Within r2SCAN, the (0001) surface of Na2MgSi (P63/mmc) is found to have an ionization potential of 2.12 eV.